First-principles data

CuAu-ordered GaAlN2 [P-4m2, no. 115]; HSE06@PBE; computed band gap: 4.17 eV